DFT results

| Formula | Symmetry | System | Method | Remark | Result |
|---|---|---|---|---|---|
| La4Cu4AsP3 | Imm2 | - | BEEF-vdW | - | DOS within ~0.4 eV of EF 0.636 states/eV per atom |
| Lu6Zn5Si | Cmmm | - | MACE-MPA-0 (machine-learned potential) | - | mean atomic volume 20.9 A^3/atom |
| Ta2NbW3Mo6 | Immm | (001) surface plane, thickness t = 20.1 Å | PBEsol | - | DOS within ~0.2 eV of EF 0.609 states/eV per atom |
| Ti4CSb2 | I4/mmm | (001) surface plane, thickness t = 14.0 Å | r2SCAN | - | DOS within ~0.2 eV of EF 0.896 states/eV per atom |
| Sc2As | P4/nmm | (001) surface plane, thickness t = 14.8 Å | HISS+SOC | - | workfunction 2.39 eV |
| Mn2CoZn | P4mm | (110) surface plane, thickness t = 4.0 Å | HSE06 | - | calculated band gap Eg 0.00 eV |
| Sc3Ru2Ni | P4/mmm | point defect Mn_{Ni}, site fraction 1/4 | PBEsol | - | DOS within ~0.4 eV of EF 0.581 states/eV per atom; spin polarisation of the electronic states near the Fermi level -15.99 %; cell spin magnetic moment 3.402 μ_B; maximum atom-resolved spin moment 3.288 μ_B |
| ScAgGe | P-6m2 | point defect Ga_{Ge}, site fraction 1/12 | SevenNet-0 (machine-learned potential) | doubtful: it relaxed to a cell whose proportions differ from the given one's by over 8% | substitution energy 0.27 eV |